Simulation summary

r²SCAN run on Ir8O (R-3m) finished: net magnetization = 0.00 Bohr magnetons per atom
r2SCAN+rVV10 run on CoNdSi (P4/nmm) finished: area-weighted mean surface energy from the Wulff construction = 1.18 J m-2, fractional area of the dominant set of symmetry-equivalent faces on the Wulff polyhedron = 49 %, flatness of the Wulff polyhedron = 2.27, crystal elongation from the Wulff construction = 1, sphericity of the equilibrium crystal shape = 0.82, nanoparticle formation energy (size 5 nm) = -0.458 eV per atom
DD-r2SCANH with spin-orbit coupling run on U3Pb2O11 (Cm) finished: energy by which the lowest direct gap exceeds the band gap with the DD-r2SCANH functional = 0.06 eV
HSE06 run on V5CuBiAg5Cs12Te24 (P1) finished: theoretical fundamental gap including spin–orbit effects = 1.27 eV
r²SCAN run on PtNiW (C2/c), neutral nickel vacancy (VNi), Ni-rich finished: formation energy = 1.88 eV
PBEsol run on PbIn6Ni10Ge10 (Amm2) finished: cell volume per atom = 17.0 Å^3/atom
r²SCAN run on D022 Pd3Nb(112) (I4/mmm) finished: E_surf = 1.94 J m-2
G₀W₀@r2SCAN (with r2SCAN's spin-orbit coupling added) run on ordered Hf0.25Zr0.75SnO3 (Pc) finished: theoretical minimum direct band gap (G0W0+SOC) = 2.28 eV, theoretical energy of the minimum direct gap above Eg in G₀W₀ with SO coupling = 0.03 eV
HSE06 (on a learned potential's structures, which DFT didn't relax again where its forces were small, with any size correction from that potential's own relaxations, and in SCAN's lattice) run on CrO5P (P4/n), ion: H, by: interstitial, directions: 3 finished: energy barrier for interstitial hydrogen migration in three dimensions with the HSE06 hybrid functional = 0.18 eV
r²SCAN run on TiB3O6 (P63cm) finished: theoretical density = 2.47 g cm⁻³, formation energy ΔEcp relative to the most competing phases = 40 meV/atom, cohesive energy = 6.71 eV per atom
r²SCAN run on HfSnO4 (Cmmm) finished: shear elastic modulus = 104 GPa, Young modulus = 268 GPa
r²SCAN run on HgMnHf (P4/nmm) finished: net magnetization = 0.00 Bohr magnetons per atom
r²SCAN run on Y3Cu2Al9 (Immm), (103) surface finished: E_surf = 1.44 J m-2
r2SCAN+rVV10 run on ClO3F (R3m) finished: net magnetization = 0.00 Bohr magnetons per atom
r²SCAN run on Al2NiLi (Fm-3m) finished: shear elastic modulus = 80 GPa, Young modulus = 195 GPa
r2SCAN+rVV10 run on Pr3RhTe4 (P32) finished: ΔEf = -1.59 eV per atom